Simulation summary

Compound; Symmetry; Case; Method; Remark; Result
NiTe; Cmcm; -; r2SCAN meta-GGA; -; "near-Fermi-level density of states (DOS, window half-width ≈ 0.2 eV) 0.528 states/eV per atom; mean carrier speed at the Fermi energy 4.644 10⁵ m/s; direction-averaged Drude plasma frequency 4.457 eV; ρ × λ (directional average) 14.24 10⁻¹⁶ Ω m²"
SbTaO4; Pnc2; -; SCAN; doubtful: it includes the strain energy of another functional's geometry; formation energy -2.34 eV atom⁻¹
Pd₂TiMg; Fm-3m; on the lattice of MgHfPd2; r2SCAN meta-GGA; -; "mean nearest-neighbour distance 2.805 Å; average distance from the Ti site to its 8 nearest neighbors 2.805 Å"
In₂B₄P₃Sb₃; P3m1; -; DFT (PBEsol); -; "C44 44.13 GPa; Poisson's ratio (Voigt–Reuss–Hill average) 0.250; HV (empirical estimate) 7.948 GPa; isotropic aggregate VP 5.454 km s⁻¹; polycrystalline transverse sound velocity 3.151 km s⁻¹; Debye temperature from elastic constants 389.7 K"
Al₂PdV; P4/mmm; -; DFT (PBEsol); -; formation energy -0.48 eV atom⁻¹
Ta₂CO; P3m1; -; AM05; -; atomic volume 13.4 Å3/atom
BaAg2Sn3; P6/mmm; -; DFT (PBEsol); without LO-TO splitting; maximum zone-center phonon frequency (no LO-TO splitting) 161 1/cm
Rb2K2Ag2AsP; Pm; -; PBEsol+D3; -; mixing energy relative to RbKAgP and RbKAgAs in the P21/m structure 0.551 meV per atom